{"compound": "decomposition of P2* to 2 P* on Si-terminated NbSi2(10-12)", "method": "harmonic transition-state theory on optB88-vdW//rev-vdW-DF2", "remark": "the same calculation in rev-vdW-DF2 missed its lab check on barriers", "log10 kb (s⁻¹ per site, unit coverages) at 300 °C": 5.4}